[r²SCAN] low-density a-InGaZnO4 model with ρ = 5.53 g·cm⁻³, In atom (neighbours O at 2.11, 2.12, 2.17, 2.21 and 2.31 Å; H at 1.91 Å; nearest metal Ga at 3.27 Å; 1.92 Å from the defect) at interstitial H (charge -1; as H on metal; nearest metals In at 1.9 Å, In at 2.0 Å, Zn at 2.2 Å, Ga at 3.2 Å and Zn at 3.3 Å) (remark: such values missed their lab check, which had only other elements; a learned potential made the glass; usually not the lowest form at this charge): QCC C_Q for In-115 = 185 MHz, quadrupolar asymmetry parameter ηQ = 0.63